[constrained RPA (on r2SCAN's bands without spin)] Ru12Er2Sr3O36 (space group P-3m1), bands: r2scan: constrained-RPA on-site interaction U for the frontier d manifold = 2.9 eV, on-site exchange interaction J of the frontier d bands in the constrained random-phase approximation = 0.26 eV, cRPA U/W ratio of the frontier d bands = 1.21, ion-to-ion electron-transfer cost over the orbitals' spread due to hopping = 1.32
[HSE06+D3] C4H2O2N4Se9 (space group C2): mean atomic volume = 19.2 Å³ per atom
[r²SCAN] CrTiB3 (space group Cmcm): formation energy = -0.79 eV per atom
[r2SCAN+rVV10] MnNdAsTe (space group Pmmn): shear modulus = 33 GPa, elastic modulus = 83 GPa
[HSE06] LiZn2InTe4 (space group I-4): computed band gap = 1.85 eV
[r²SCAN] Fe4KO8 (space group I4/m): formation energy = -1.54 eV per atom
[r²SCAN] Li2RuNbO6 (space group Pc): formation energy = -2.12 eV per atom
[r²SCAN] InZn2Co (space group Cmmm): formation energy = 0.00 eV per atom
[r²SCAN] Ti7SiN8 (space group Fm-3m): volumetric mass density = 5.32 g/cm³, energy above the convex hull of competing phases = 175 meV/atom, cohesive energy (E_coh) = 6.40 eV per atom, total density of states (TDOS) at EF = 0.48 per eV per atom
[r²SCAN] (110) Tc4Ti4Sr7BaO24 surface (space group P4/mmm): surface energy per unit area = 1.26 J m⁻²
[r2SCAN+rVV10] Cd5TeSe4 (space group Imm2): volumetric mass density = 5.65 g/cm³, energy above the convex hull of competing phases = 7 meV/atom, cohesive energy (E_coh) = 2.67 eV per atom
[r²SCAN] (100) Fe4Nb2Hf2Ge3Si4 surface (space group I4/mmm): surface energy per unit area = 1.80 J m⁻²